Simulation summary

Formula, Theory, Remark, Unrelaxed work of separation [J/m²], Spacing [Å], Work function of the contact [eV], Change of vacuum level on adding the sheet [eV]
graphite contact to zirconium diselenide monolayer, r²SCAN+rVV10, -, 0.292, 3.46, 4.42, 0.763
monolayer WS2 on graphite, r²SCAN+rVV10, -, 0.342, 3.39, 4.32, 0.230
monolayer BiOCl on Ti(10-11), r²SCAN+rVV10, the sheet didn't stay whole, 4.49, 1.77, 4.31, 1.04
monolayer antimonene on Mo(110), r²SCAN+rVV10, -, 1.79, 2.52, 4.63, -0.288
titanium disulfide contact to tin disulfide monolayer, r²SCAN+rVV10, -, 0.232, 3.30, 5.91, -0.129
zirconium nitride (100) contact to tin monoxide monolayer, r²SCAN+rVV10, -, 0.799, 3.04, 2.28, 0.981
palladium(111) contact to lead iodide monolayer, r²SCAN+rVV10, the sheet didn't stay whole, 1.18, 2.42, 5.32, -0.524
tungsten(111) contact to phosphorene monolayer, r²SCAN+rVV10, the sheet didn't stay whole, 5.92, 1.46, 4.22, 0.599
monolayer SnSe on Cu3Au(111), r²SCAN+rVV10, -, 1.00, 2.56, 4.98, -0.703
nickel monoaluminide (110) contact to molybdenum ditelluride monolayer, r²SCAN+rVV10, -, 0.714, 2.68, 4.89, -0.663
vanadium diselenide contact to antimonene monolayer, r²SCAN+rVV10, -, 0.272, 3.39, 5.19, -0.448
gold(111) contact to gallium selenide monolayer, r²SCAN+rVV10, -, 0.478, 3.04, 5.32, -0.915
niobium carbide (100) contact to germanium monosulfide monolayer, r²SCAN+rVV10, -, 0.866, 2.85, 3.71, 0.0658
platinum ditelluride contact to tungsten disulfide monolayer, r²SCAN+rVV10, -, 0.278, 3.50, 4.39, 0.0748
nickel ditelluride contact to molybdenum ditelluride monolayer, r²SCAN+rVV10, -, 0.306, 3.64, 4.66, -0.231
monolayer WSe2 on Cr(110), r²SCAN+rVV10, -, 1.44, 2.35, 4.86, -0.692
aluminum(100) contact to tungsten diselenide monolayer, r²SCAN+rVV10, -, 0.376, 3.35, 4.37, -0.0293
niobium disulfide contact to hafnium diselenide monolayer, r²SCAN+rVV10, -, 0.272, 3.30, 6.29, -0.368
dicalcium nitride contact to zirconium nitride chloride monolayer, r²SCAN+rVV10, the sheet didn't stay whole, 2.34, 2.17, 3.59, 0.638
monolayer MoSi2N4 on Ag(111), r²SCAN+rVV10, -, 0.460, 3.04, 4.56, -0.985